Calculated properties

r2SCAN meta-GGA run on BC8 Si, substitutional gallium, 1 in 64 finished: lattice parameter a = 6.647 angstrom, doped-site bond distance d_avg, averaged over the 4 nearest neighbours = 2.435 angstrom, change in average atomic volume = 0.007 %
GGA-PBEsol run on intermetallic Ba2Au6AgZn (C2/m) finished: lattice parameter a = 11.86 angstrom, b-axis lattice constant = 6.893 angstrom, length of lattice vector c = 7.097 angstrom, density = 11.04 g cm⁻³, mean nearest-neighbour (NN) spacing = 2.681 angstrom, β angle of the conventional unit cell = 122.4 °
r2SCAN meta-GGA run on YPt2Cu2 (I4/mmm) finished: lattice parameter a = 3.769 angstrom, length of lattice vector c = 12.11 angstrom
r2SCAN+rVV10 run on ε-InSe (P-6m2), Cr substituting for In (site 1 of 2), 6.25% Cr finished: lattice parameter a = 4.021 angstrom, length of lattice vector c = 16.66 angstrom, doped-site bond distance d_avg, averaged over the 4 nearest neighbours = 2.528 angstrom, change in average atomic volume = -0.979 %
r2SCAN meta-GGA run on intermetallic Fe7Ni (I4/mmm) finished: lattice parameter a = 4.027 angstrom, length of lattice vector c = 11.48 angstrom
r2SCAN meta-GGA run on Ca2PdZn4Si3 (calcium palladium zinc silicide) (P-4m2), strontium-on-calcium substitution, 1 in 8 finished: lattice parameter a = 4.099 angstrom, length of lattice vector c = 10.66 angstrom, doped-site bond distance d_avg, averaged over the 16 nearest neighbours = 3.280 angstrom, change in average atomic volume = 0.999 %
r2SCAN meta-GGA run on HfSi2C3 (Imm2), Lu substituting for Hf, 1 in 9 finished: lattice parameter a = 3.212 angstrom, b-axis lattice constant = 9.915 angstrom, length of lattice vector c = 4.542 angstrom, doped-site bond distance d_avg, averaged over the 4 nearest neighbours = 2.271 angstrom, change in average atomic volume = 0.312 %
r2SCAN meta-GGA run on CaNbIr2Al (I-4m2), Sn substituting for Al, 1 in 5 finished: lattice parameter a = 4.196 angstrom, length of lattice vector c = 11.12 angstrom, doped-site bond distance d_avg, averaged over the 4 nearest neighbours = 2.668 angstrom, change in average atomic volume = 1.457 %
r2SCAN meta-GGA run on intermetallic CaMgAg4 (F-43m) finished: lattice parameter a = 7.899 angstrom
HSE06 hybrid DFT run on thortveitite-type Sc2Ge2O7, cobalt-on-germanium substitution, 1 in 8 finished: lattice parameter a = 6.509 angstrom, b-axis lattice constant = 8.748 angstrom, length of lattice vector c = 4.937 angstrom, doped-site bond distance d_avg, averaged over the 4 nearest neighbours = 1.771 angstrom, change in average atomic volume = 0.156 %
HSE06 hybrid DFT run on Ag2InBSe4 (I-4), gallium-on-indium substitution, 1 in 4 finished: lattice parameter a = 5.924 angstrom, length of lattice vector c = 10.56 angstrom, doped-site bond distance d_avg, averaged over the 4 nearest neighbours = 2.449 angstrom, change in average atomic volume = -1.625 %
r2SCAN meta-GGA run on La2AlGe2 (lanthanum aluminum germanide) (P4/mbm) finished: lattice parameter a = 7.291 angstrom, length of lattice vector c = 4.638 angstrom
r2SCAN meta-GGA run on Hf2CrB6 (hafnium chromium boride) (P-31m), titanium-on-hafnium substitution, 1 in 6 finished: lattice parameter a = 5.322 angstrom, length of lattice vector c = 3.363 angstrom, doped-site bond distance d_avg, averaged over the 12 nearest neighbours = 2.428 angstrom, change in average atomic volume = -1.746 %
r2SCAN meta-GGA run on Ti6CN2 (P42/mnm), phosphorus-on-nitrogen substitution, 1 in 8 finished: lattice parameter a = 5.007 angstrom, length of lattice vector c = 9.311 angstrom, doped-site bond distance d_avg, averaged over the 6 nearest neighbours = 2.289 angstrom, change in average atomic volume = 3.435 %
GGA-PBEsol run on TaWMo3N5 (tantalum tungsten molybdenum nitride) (P3m1), niobium-on-tungsten substitution, 1 in 4 finished: lattice parameter a = 2.872 angstrom, length of lattice vector c = 14.17 angstrom, doped-site bond distance d_avg, averaged over the 6 nearest neighbours = 2.183 angstrom, change in average atomic volume = 0.240 %
r2SCAN meta-GGA run on Sc2TiInO (scandium titanium indium oxide) (P4/mmm), tungsten-on-titanium substitution, 1 in 6 finished: lattice parameter a = 4.524 angstrom, length of lattice vector c = 4.085 angstrom, doped-site bond distance d_avg, averaged over the 2 nearest neighbours = 2.145 angstrom, change in average atomic volume = -0.022 %